{"formula": "Be-Si co-doped wurtzite GaN with 8.33% Be and 8.33% Si on the cation sites", "case": "zero external stress, single Ga40Be4Si4N48 SQS cell, concerted ferroelectric switching via layered hexagonal geometry", "xc": "DFT-PBEsol", "remark": "the same calculation in r2SCAN+rVV10 missed its lab check; real films switch at far lower fields", "intrinsic Ec from the steepest slope of the path (forward) [MV/cm]": 36.3, "intrinsic Ec from the steepest slope of the path (backward) [MV/cm]": 36.0}
{"formula": "Ca-Ti co-doped wurtzite AlN with 8.33% Ca and 8.33% Ti on the cation sites", "case": "(0001)-oriented film at -1% epitaxial strain, biaxial, one Al40Ca4Ti4N48 special quasirandom structure, uniform switching through the hexagonal layered (h-BN-type) phase", "xc": "DFT (LDA)", "remark": "the same calculation in r2SCAN+rVV10 missed its lab check; real films switch at far lower fields", "intrinsic Ec from the steepest slope of the path (forward) [MV/cm]": 35.0, "intrinsic Ec from the steepest slope of the path (backward) [MV/cm]": 33.9}
{"formula": "polar orthorhombic (Pca21) ZrO2", "case": "(101) film at +3% biaxial strain, uniform polarization reversal with the polar and spacer layers swapping roles", "xc": "DFT-PBEsol", "remark": "the same calculation in r2SCAN+rVV10 missed its lab check; real films switch at far lower fields", "intrinsic Ec from the steepest slope of the path (forward) [MV/cm]": 5.0, "intrinsic Ec from the steepest slope of the path (backward) [MV/cm]": 4.9}
{"formula": "Al0.75Sc0.25N (wurtzite, anion-site occupancy: C 4.17%, O 4.17%)", "case": "zero external stress, single Al36Sc12C2N44O2 SQS cell, concerted ferroelectric switching via layered hexagonal geometry", "xc": "DFT-PBEsol", "remark": "the same calculation in r2SCAN+rVV10 missed its lab check; real films switch at far lower fields", "intrinsic Ec from the steepest slope of the path (forward) [MV/cm]": 11.6, "intrinsic Ec from the steepest slope of the path (backward) [MV/cm]": 12.0}
{"formula": "polar orthorhombic (Pca21) Hf0.5Zr0.5O2 with uncompensated vacancies on 3.12% of the O sites", "case": "(001) film at -2% biaxial strain, one quasi-random Hf16Zr16O62 cell, uniform polarization reversal with the polar and spacer layers swapping roles", "xc": "DFT-r2SCAN", "remark": "the same calculation in r2SCAN+rVV10 missed its lab check; real films switch at far lower fields", "intrinsic Ec from the steepest slope of the path (forward) [MV/cm]": 14.4, "intrinsic Ec from the steepest slope of the path (backward) [MV/cm]": 11.4}
{"formula": "polar orthorhombic HfO2 (space group 29) with cation-site Y at 12.5% and compensating O vacancies on 3.12% of the O sublattice", "case": "(111) thin film, in-plane biaxial strain +2%, one Hf28Y4O62 quasirandom supercell, homogeneous ferroelectric switching along the Pbcm path in which O²⁻ penetrates the cation planes", "xc": "DFT-PBEsol", "remark": "the same calculation in r2SCAN+rVV10 missed its lab check; real films switch at far lower fields", "intrinsic Ec from the steepest slope of the path (forward) [MV/cm]": 22.9, "intrinsic Ec from the steepest slope of the path (backward) [MV/cm]": 30.5}
{"formula": "polar orthorhombic (Pca21) Hf0.5Zr0.5O2 with Ti on 12.5% of the cation sites", "case": "(001) film, 0% biaxial strain, Hf14Zr14Ti4O64 SQS cell, homogeneous polarization switching via the tetragonal phase", "xc": "r2SCAN+rVV10", "remark": "this method missed its lab check; the tetragonal structure is distorted; real films switch at far lower fields", "intrinsic Ec from the steepest slope of the path (forward) [MV/cm]": 10.3, "intrinsic Ec from the steepest slope of the path (backward) [MV/cm]": 12.9}
{"formula": "polar orthorhombic ZrO2 (space group 29) with cation-site Lu at 6.25% and compensating O vacancies on 1.56% of the O sublattice", "case": "(001) thin film, in-plane biaxial strain +2%, one Zr30Lu2O63 quasirandom supercell, homogeneous ferroelectric switching along the Pbcm path in which O²⁻ penetrates the cation planes", "xc": "DFT-r2SCAN", "remark": "the same calculation in r2SCAN+rVV10 missed its lab check; real films switch at far lower fields", "intrinsic Ec from the steepest slope of the path (forward) [MV/cm]": 15.9, "intrinsic Ec from the steepest slope of the path (backward) [MV/cm]": 15.3}
{"formula": "polar orthorhombic Pca21 phase of HfO2 codoped with nitrogen on 3.12% and fluorine on 3.12% of the anion sites", "case": "homogeneous switching via polar/spacer layer exchange, stress-free Hf32O60N2F2 cell", "xc": "DFT-r2SCAN", "remark": "the same calculation in r2SCAN+rVV10 missed its lab check; another path to the same state is lower; real films switch at far lower fields", "intrinsic Ec from the steepest slope of the path (forward) [MV/cm]": 17.0, "intrinsic Ec from the steepest slope of the path (backward) [MV/cm]": 7.9}
{"formula": "orthorhombic Pca2_1 HfO2:Mg (3.12% of cation sites) with compensating vacancies on 1.56% and additional uncompensated vacancies on 1.56% of the O sites", "case": "stress-free boundary conditions, one quasirandom Hf31MgO62 simulation cell, whole-cell polarization switching that swaps polar and spacer layers", "xc": "DFT-r2SCAN", "remark": "the same calculation in r2SCAN+rVV10 missed its lab check; real films switch at far lower fields", "intrinsic Ec from the steepest slope of the path (forward) [MV/cm]": 16.4, "intrinsic Ec from the steepest slope of the path (backward) [MV/cm]": 11.5}
{"formula": "Mg-Ti co-doped wurtzite GaN with 16.7% Mg and 16.7% Ti on the cation sites", "case": "(0001)-oriented film at +2% epitaxial strain, biaxial, one Ga32Mg8Ti8N48 special quasirandom structure, uniform switching through the hexagonal layered (h-BN-type) phase", "xc": "DFT (LDA)", "remark": "the same calculation in r2SCAN+rVV10 missed its lab check; real films switch at far lower fields", "intrinsic Ec from the steepest slope of the path (forward) [MV/cm]": 20.6, "intrinsic Ec from the steepest slope of the path (backward) [MV/cm]": 20.8}
{"formula": "Sr-Si co-doped wurtzite GaN with 4.17% Sr and 4.17% Si on the cation sites", "case": "zero external stress, single Ga44Sr2Si2N48 SQS cell, concerted ferroelectric switching via layered hexagonal geometry", "xc": "DFT-r2SCAN", "remark": "the same calculation in r2SCAN+rVV10 missed its lab check; real films switch at far lower fields", "intrinsic Ec from the steepest slope of the path (forward) [MV/cm]": 42.9, "intrinsic Ec from the steepest slope of the path (backward) [MV/cm]": 43.7}
{"formula": "polar orthorhombic Hf0.5Zr0.5O2 (space group 29) with cation-site Sr at 3.12% and compensating O vacancies on 1.56% of the O sublattice", "case": "(111) thin film, in-plane biaxial strain -1%, one Zr16Hf15SrO63 quasirandom supercell, homogeneous ferroelectric switching along the Pbcm path in which O²⁻ penetrates the cation planes", "xc": "DFT-r2SCAN", "remark": "the same calculation in r2SCAN+rVV10 missed its lab check; real films switch at far lower fields", "intrinsic Ec from the steepest slope of the path (forward) [MV/cm]": 17.7, "intrinsic Ec from the steepest slope of the path (backward) [MV/cm]": 17.3}
{"formula": "In-La co-doped wurtzite AlN with 16.7% In and 16.7% La on the cation sites", "case": "zero external stress, single Al32In8La8N48 SQS cell, concerted ferroelectric switching via layered hexagonal geometry", "xc": "DFT-PBEsol", "remark": "the same calculation in r2SCAN+rVV10 missed its lab check; real films switch at far lower fields", "intrinsic Ec from the steepest slope of the path (forward) [MV/cm]": 30.6, "intrinsic Ec from the steepest slope of the path (backward) [MV/cm]": 32.7}
{"formula": "wurtzite GaN with Dy on 4.17% of the cation sites", "case": "stress-free, one quasi-random Ga46Dy2N48 cell, uniform polarization reversal through the layered hexagonal structure", "xc": "DFT-r2SCAN", "remark": "the same calculation in r2SCAN+rVV10 missed its lab check; real films switch at far lower fields", "intrinsic Ec from the steepest slope of the path (forward) [MV/cm]": 37.5, "intrinsic Ec from the steepest slope of the path (backward) [MV/cm]": 37.5}
{"formula": "polar orthorhombic ZrO2 (space group 29) with cation-site Zn at 3.12% and compensating O vacancies on 1.56% of the O sublattice", "case": "(001) thin film, in-plane biaxial strain 0%, one Zr31ZnO63 quasirandom supercell, homogeneous ferroelectric switching along the Pbcm path in which O²⁻ penetrates the cation planes", "xc": "DFT-r2SCAN", "remark": "the same calculation in r2SCAN+rVV10 missed its lab check; real films switch at far lower fields", "intrinsic Ec from the steepest slope of the path (forward) [MV/cm]": 14.4, "intrinsic Ec from the steepest slope of the path (backward) [MV/cm]": 14.3}
{"formula": "polar orthorhombic ZrO2 (space group 29) with cation-site Nd at 6.25% and compensating O vacancies on 1.56% of the O sublattice", "case": "(111) film, +2% biaxial strain, Zr30Nd2O63 SQS cell, homogeneous polarization switching via the tetragonal phase", "xc": "DFT-r2SCAN", "remark": "the same calculation in r2SCAN+rVV10 missed its lab check; probably an upper bound; the tetragonal structure is distorted; real films switch at far lower fields", "intrinsic Ec from the steepest slope of the path (forward) [MV/cm]": 13.4, "intrinsic Ec from the steepest slope of the path (backward) [MV/cm]": 3.8}
{"formula": "cation–anion codoped Pca2₁ ZrO2 (V on 6.25% of cation sites, N on 3.12% of anion sites)", "case": "cell relaxed to zero stress, single Zr30V2O62N2 SQS, all units switched together via the tetragonal structure", "xc": "r2SCAN+rVV10", "remark": "this method missed its lab check; real films switch at far lower fields", "intrinsic Ec from the steepest slope of the path (forward) [MV/cm]": 12.0, "intrinsic Ec from the steepest slope of the path (backward) [MV/cm]": 12.3}
{"formula": "ZrO2 (polar orthorhombic, No. 29) doped with Ge and Ce on 3.12% and 3.12% of the cation sites respectively", "case": "stress-free boundary conditions, one quasirandom Zr30GeCeO64 simulation cell, whole-cell polarization switching that swaps polar and spacer layers", "xc": "r2SCAN+rVV10", "remark": "this method missed its lab check; real films switch at far lower fields", "intrinsic Ec from the steepest slope of the path (forward) [MV/cm]": 8.0, "intrinsic Ec from the steepest slope of the path (backward) [MV/cm]": 6.5}
{"formula": "HfO2 (polar orthorhombic, No. 29) doped with Y and V on 9.38% and 9.38% of the cation sites respectively", "case": "cell relaxed to zero stress, single Hf26Y3V3O64 SQS, all units switched together via the tetragonal structure", "xc": "DFT-PBEsol", "remark": "the same calculation in r2SCAN+rVV10 missed its lab check; real films switch at far lower fields", "intrinsic Ec from the steepest slope of the path (forward) [MV/cm]": 20.7, "intrinsic Ec from the steepest slope of the path (backward) [MV/cm]": 13.3}
{"formula": "Na-In co-doped wurtzite ZnO with 8.33% Na and 8.33% In on the cation sites", "case": "zero external stress, single Zn40Na4In4O48 SQS cell, concerted ferroelectric switching via layered hexagonal geometry", "xc": "DFT-r2SCAN", "remark": "the same calculation in r2SCAN+rVV10 missed its lab check; real films switch at far lower fields", "intrinsic Ec from the steepest slope of the path (forward) [MV/cm]": 12.5, "intrinsic Ec from the steepest slope of the path (backward) [MV/cm]": 10.5}
{"formula": "polar orthorhombic (Pca21) ZrO2 with Sn on 6.25% of the cation sites", "case": "(001) epitaxial film, biaxial strain of -2%, alloy modelled by one Zr30Sn2O64 SQS, spatially uniform switching where the spacer layers turn polar and the polar layers turn into spacers", "xc": "DFT-r2SCAN", "remark": "the same calculation in r2SCAN+rVV10 missed its lab check; real films switch at far lower fields", "intrinsic Ec from the steepest slope of the path (forward) [MV/cm]": 11.3, "intrinsic Ec from the steepest slope of the path (backward) [MV/cm]": 11.2}
{"formula": "Hf0.5Zr0.5O2 (polar orthorhombic, No. 29) doped with Ge and Ce on 6.25% and 6.25% of the cation sites respectively", "case": "cell relaxed to zero stress, single Hf14Zr14Ge2Ce2O64 SQS, all units switched together through Pbcm, oxygen penetrating the cation planes", "xc": "DFT-PBEsol", "remark": "the same calculation in r2SCAN+rVV10 missed its lab check; real films switch at far lower fields", "intrinsic Ec from the steepest slope of the path (forward) [MV/cm]": 17.2, "intrinsic Ec from the steepest slope of the path (backward) [MV/cm]": 16.8}
{"formula": "polar orthorhombic (Pca21) Hf0.25Zr0.75O2 with Mg on 6.25% of the cation sites and compensating vacancies on 3.12% of the O sites", "case": "stress-free, one quasi-random Zr23Hf7Mg2O62 cell, uniform polarization reversal with oxygen crossing the cation planes, through Pbcm", "xc": "DFT-PBEsol", "remark": "the same calculation in r2SCAN+rVV10 missed its lab check; real films switch at far lower fields", "intrinsic Ec from the steepest slope of the path (forward) [MV/cm]": 18.9, "intrinsic Ec from the steepest slope of the path (backward) [MV/cm]": 14.0}